First-principles data

Task: estimate the GGA-PBE result for cubic perovskite potassium bismuthate.
Answer: mean atomic volume 15.6 Å3/atom

Task: estimate the DFT-LDA result for a sheet of MoSe2.
Answer: m_h* (harmonic average over directions) 0.632 m_e